{"compound": "monoclinic ZrO2", "space_group": "P21/c", "system": "Nb on Zr's site next to interstitial H, charge -1, spin 1/2, about C1 symmetry", "method": "HSE06", "N↑ − N↓ summed over all H atoms [electrons]": 0.00, "N↑ − N↓ summed over all Nb atoms [electrons]": 0.79, "N↑ − N↓ summed over all O atoms [electrons]": 0.17, "N↑ − N↓ summed over all Zr atoms [electrons]": 0.04}